Simulation summary

crystal	space group	functional	result
LaAu2Al4Si	P4/nmm	r2SCAN	Im ε_inter at ħω = 3 eV 20; Im ε_inter at ħω = 5 eV 7.5
Ni2Cu	P-3m1	r2SCAN	Im ε_inter at ħω = 0.5 eV 66; Im ε_inter at ħω = 0.75 eV 39; Im ε_inter at ħω = 1 eV 26; Im ε_inter at ħω = 1.25 eV 28; Im ε_inter at ħω = 1.5 eV 24; Im ε_inter at ħω = 2 eV 18
TiTaInC	P-3m1	r2SCAN	Im ε_inter at ħω = 3 eV 17; Im ε_inter at ħω = 5 eV 13
C14 ReBe2	-	r2SCAN	Im ε_inter at ħω = 3 eV 20; Im ε_inter at ħω = 5 eV 13
Ca4Ag3Ga	P4/mmm	r2SCAN	Im ε_inter at ħω = 3 eV 6.1; Im ε_inter at ħω = 5 eV 3.5
Ca2MgRh4Ge3	P-4m2	r2SCAN	Im ε_inter at ħω = 0.5 eV 62; Im ε_inter at ħω = 0.75 eV 49; Im ε_inter at ħω = 1 eV 34; Im ε_inter at ħω = 1.25 eV 30; Im ε_inter at ħω = 1.5 eV 22; Im ε_inter at ħω = 2 eV 18
Ti2Pd3Au2	C2/m	r2SCAN	Im ε_inter at ħω = 3 eV 24; Im ε_inter at ħω = 5 eV 6.8
Pt2InS3	P-3m1	r2SCAN	Im ε_inter at ħω = 3 eV 13; Im ε_inter at ħω = 5 eV 7.5
ZrTi3As2P2	P3m1	r2SCAN	Im ε_inter at ħω = 3 eV 16; Im ε_inter at ħω = 5 eV 9.1
Sc5Ni2Ru	I4/mcm	r2SCAN	Im ε_inter at ħω = 0.5 eV 76; Im ε_inter at ħω = 0.75 eV 50; Im ε_inter at ħω = 1 eV 36; Im ε_inter at ħω = 1.25 eV 26; Im ε_inter at ħω = 1.5 eV 22; Im ε_inter at ħω = 2 eV 22
NdRu3B2	P6/mmm	r2SCAN	Im ε_inter at ħω = 3 eV 16; Im ε_inter at ħω = 5 eV 6.7
MgPd4PtSb	P4/mmm	r2SCAN	Im ε_inter at ħω = 0.5 eV 41; Im ε_inter at ħω = 0.75 eV 26; Im ε_inter at ħω = 1 eV 28; Im ε_inter at ħω = 1.25 eV 48; Im ε_inter at ħω = 1.5 eV 34; Im ε_inter at ħω = 2 eV 23
Pd15AuSn4	P4/mmm	r2SCAN	Im ε_inter at ħω = 3 eV 12; Im ε_inter at ħω = 5 eV 5.6
LaSc2Cu	P4/mmm	r2SCAN	Im ε_inter at ħω = 0.5 eV 43; Im ε_inter at ħω = 0.75 eV 30; Im ε_inter at ħω = 1 eV 47; Im ε_inter at ħω = 1.25 eV 30; Im ε_inter at ħω = 1.5 eV 26; Im ε_inter at ħω = 2 eV 19
La2TiPt3Si4	P-4m2	r2SCAN	Im ε_inter at ħω = 0.5 eV 31; Im ε_inter at ħω = 0.75 eV 31; Im ε_inter at ħω = 1 eV 30; Im ε_inter at ħω = 1.25 eV 22; Im ε_inter at ħω = 1.5 eV 27; Im ε_inter at ħω = 2 eV 17
CaEu2AsBr3	P4/mmm	r2SCAN+rVV10	Im ε_inter at ħω = 0.5 eV 6.1; Im ε_inter at ħω = 0.75 eV 3.8; Im ε_inter at ħω = 1 eV 2.3; Im ε_inter at ħω = 1.25 eV 1.6; Im ε_inter at ħω = 1.5 eV 1.3; Im ε_inter at ħω = 2 eV 2.3